First-principles data

crystal  symmetry  method  result
KMg2BiSe  #11  r2SCAN+rVV10  volumetric mass density 4.12 g/cm³; formation energy ΔEcp relative to the most competing phases 27 meV atom⁻¹; cohesive energy Ec 2.90 eV/atom
CoRuSiP  Pmn21  r2SCAN  volumetric mass density 7.34 g/cm³; formation energy ΔEcp relative to the most competing phases 23 meV atom⁻¹; cohesive energy Ec 5.34 eV/atom; Fermi-level density of states 0.13 per eV per atom